DFT results

| Crystal | Space group | Case | Theory | Result |
|---|---|---|---|---|
| Ba2Cu2ZnO2S2 | I4/mmm | on the lattice of Sr2Cu2ZnO2S2 | HSE06 | ⟨dNN⟩ 2.319 Å; mean distance d_avg of the 4 nearest atoms from the Ba site 2.651 Å |
| La-Ru compound LaRu12 | I4/mmm | - | r2SCAN | DOS within ~0.4 eV of EF 1.297 states/eV per atom |